CuBSSe [I2_12_12_1], Si(B) defect, 1 of 10 replaced | DFT-PBEsol | substitution energy 1.40 eV
TaIr4Al5 [P4/mmm], In substituting for Al (site 2 of 3), 1 in 20 | DFT-r2SCAN | substitution energy 1.69 eV
La3Au2Ag3 [P31m], Li(Au) defect, 1 of 6 replaced | DFT-PBEsol | substitution energy 1.74 eV
Pt3Si [C2/m], Pb substituting for Si, 1 in 8 | DFT-PBEsol | substitution energy 2.81 eV
thortveitite-type Ca2As2O7 [C2/m], H substituting for O (site 1 of 3), 1 in 21 | rMS-RPBEl (remark: doubtful: it includes the strain energy of another functional's geometry) | substitution energy 2.92 eV
ScNiAl4 [P2_1/m], Hg(Al) defect (4-fold site), 1 of 16 replaced | r2SCAN+SOC | substitution energy 0.99 eV
Ge13Si [R3], P(Ge) defect (site 5 of 5), 1 of 52 replaced | DFT-r2SCAN (remark: doubtful) | substitution energy 0.63 eV
BeCdSe2 [Pmn2_1], B(Be) defect, 1 of 8 replaced | DFT-HSE06 | substitution energy 4.11 eV